HfCd2 (No. 227) by r²SCAN (remark: without LO-TO splitting) → top zone-centre optical mode 255 1/cm
Ti4Si3Ge (No. 10), +1.6% [001] uniaxial strain, lateral dimensions fixed by GGA-PBEsol → N(E) within ~0.2 eV of EF 0.529 states/eV per atom, E_strain 2.323 meV/atom, uniaxial stress (tension positive) 3.926 GPa
NbMo2ReS8 (No. 156), (0001) biaxial strain, ε = +1.5% by LDA → net magnetization 0.01 Bohr magnetons per atom
Ba2CaReS6 (I4/m) by PET-OMAD-S (machine-learned potential) → elastic modulus C11 74.41 GPa, elastic modulus C12 44.52 GPa, elastic modulus C13 51.88 GPa, elastic modulus C33 88.93 GPa, elastic modulus C44 0.18 GPa